Calculated properties

[r2SCAN] ferberite (WFeO4) [P2/c], (0 0 1) surface plane, thickness t = 4.9 Å: ionization potential (IP) = 5.15 eV
[HISS] PaCl4 [I41/amd], (1 1 0) surface plane, thickness t = 11.7 Å: ionization potential (IP) = 8.06 eV
[PBEsol] Sb4Se5S, isolated sheet (remark: doubtful): ionization potential (IP) = 5.25 eV
[HSE06] SrLaAgSe3 [P21/m], (100) surface, 7.6 Å film: ionization potential (IP) = 5.31 eV